First-principles data

amorphous InGaZnO4 cooled from the melt at 3 K/ps, H atom (of a hydroxyl; nearest O at 0.970 and 2.15 Å; its O has Zn at 2.13 Å (which has 5 O), In at 2.21 Å (5 O), In at 2.49 Å (6 O)) at interstitial H (charge +1; as a hydroxyl; nearest metals Zn at 2.4 Å, Zn at 2.5 Å, In at 2.6 Å, In at 2.8 Å and Ga at 3.3 Å) by LAK on r²SCAN geometries (remark: such values missed their lab check, which had only other elements; a learned potential made the glass) -> quadrupole coupling C_Q of ²H 0.291 MHz, field-gradient asymmetry η 0.02